{"compound": "NaSr2IO6", "space_group": "R-3", "method": "HSE", "calculated E_g^dir [eV]": 4.96, "calculated electronic band gap E_g with SOC included [eV]": 4.80}